Simulation summary

rhombohedral Cd$_{8}$S$_{6}$SeTe (R3m), -1% uniaxial strain along [0001] by r²SCAN50 → theoretical minimum vertical band gap 2.866 eV, strain energy 0.590 meV atom⁻¹, σ (uniaxial, tension positive) -0.719 GPa
monoclinic Na$_{2}$LaBiS$_{4}$ (P2/m), +0.5% uniaxial strain along [100] by optB86b-vdW → theoretical minimum vertical band gap 2.164 eV